crystal, space group, system, method, result
Lu3InS6, R3, -, WC, V/N 22.9 Å³ per atom
NiAl4Ga, P4/mmm, on the lattice of NiAl4Si, r2SCAN, DOS within ~0.2 eV of EF 0.218 states/eV per atom